{"formula": "monolayer WS2 on monolayer MoS2 in the antiparallel AbA CbC configuration", "case": "stacking order: bottom → top, anions: uppercase, lattices: strained to match, doping: symmetric dual gate, carrier temperature: 300 K, geometry: fixed", "xc": "r2SCAN+rVV10", "remark": "not checked against measurements", "electronic free energy relative to AbA BaB stacking with 3×10¹³ holes per cm² [meV per unit cell]": 16.50, "electronic free energy relative to AbA BaB stacking with 1×10¹³ holes per cm² [meV per unit cell]": 16.40, "electronic free energy relative to AbA BaB stacking with 0.3×10¹³ holes per cm² [meV per unit cell]": 16.32, "electronic free energy relative to AbA BaB stacking with no carriers [meV per unit cell]": 16.28, "electronic free energy relative to AbA BaB stacking with 0.3×10¹³ electrons per cm² [meV per unit cell]": 16.27, "electronic free energy relative to AbA BaB stacking with 1×10¹³ electrons per cm² [meV per unit cell]": 16.24}